formula, symmetry, system, theory, result
trigonal Sn₃SeTe₂, P3̄m1, ordered P3̄m1 structure with 33% unlike-atom pairs, SOGGA, average volume per atom 28.8 Å³ per atom
monoclinic PdAgBr₆, C2/m, -, r²SCAN+D3(BJ), formation energy from the elements -0.46 eV/atom